S at the Sc site in the (111)-oriented Al3Sc/TiN coincidence-lattice interface with Ti-terminated TiN, one solute atom per 0.87 nm², matched at 1:4 surface cells, rotated by 0°, TiN strained by -3.4% and -3.4% by r2SCAN (remark: not checked against measurements; an idealized interface, with no sites tried inside the TiN; the conductor would break within itself first) -> E_FS^seg, bulk Al3Sc substitutional site to Al3Sc fracture surface (negative if bound) -2.15 eV